First-principles data

Compound	Symmetry	Method	Remark	Excess enthalpy over a mechanical mixture of P3121 BaZnO2 and P3121 PbZnO2 [meV per atom]
BaPb2Zn3O6	C2, No. 5	DFT (PBE)	doubtful: the cell and its end members may not have kept one structure	-6.766